First-principles data

Formula & Space group & System & Method & Remark & Binding energy to the dislocation (positive if they attract, Fermi level at mid-gap, charge 0 at the core and +1 in the bulk) [eV] & Binding energy to the dislocation (positive if they attract, charge +2) [eV] & Binding energy to the dislocation (positive if they attract, charge +1) [eV] & Binding energy to the dislocation (positive if they attract, charge 0) [eV] \\
\hline
carborundum & P6$_3$mc, hexagonal & W substituting for Si at the Si core of an intrinsic (vacancy-type) Frank partial, 4H polytype, b = 1/4[0001], line direction ⟨11-20⟩, fault plane (0001), lowest-energy core found, one defect every 12.3 Å along the line & r2SCAN & this method missed its lab check in Si & 1.91 & 1.27 & 1.54 & 1.94 \\